Calculated properties

According to LDA, Nb2CN (Amm2) has an electronic density of states near the Fermi level (within about 0.4 eV) of 0.399 states/eV per atom.
According to BLYP, Ni5Si (Cmmm) has an electronic density of states near the Fermi level (within about 0.4 eV) of 1.151 states/eV per atom, a spin polarisation of the electronic states near the Fermi level of -11.55 % and a maximum local spin moment of 0.128 μ_B.
According to r²SCAN+SOC, CuSnAl (Ima2) has an electronic density of states near the Fermi level (within about 0.4 eV) of 0.295 states/eV per atom and a mixing enthalpy with respect to I4/mcm Al2Cu and I4/mcm Sn2Cu of 60.30 meV/atom.
As measured, PtFe (CuAuI type, P4/mmm) has an ordered moment of 2.8 μB (for Fe, 300 K, atomically ordered). At the LDA level, PtFe (Fddd) shows an electronic density of states near the Fermi level (within about 0.4 eV) of 1.099 states/eV per atom, a spin polarisation of the electronic states near the Fermi level of -40.23 % and a maximum local spin moment of 2.783 μ_B.
At the r2SCAN level, AlCu2Sc3 (P4/mmm) shows an electronic density of states near the Fermi level (within about 0.4 eV) of 0.628 states/eV per atom.
At the PBEsol level, yuanjiangite (SnAu) shows an electronic density of states near the Fermi level (within about 0.4 eV) of 0.333 states/eV per atom.
According to r2SCAN, VTiZr4Hf2N4 (Imm2) has an electronic density of states near the Fermi level (within about 0.4 eV) of 0.479 states/eV per atom and a max. Γ phonon freq. (computed cell) of 550.3 cm⁻¹.
At the optB88-vdW level, AgY2F8 (C2/m) (constrained to the La2AgF8 lattice) shows an electronic density of states near the Fermi level (within about 0.4 eV) of 0.226 states/eV per atom.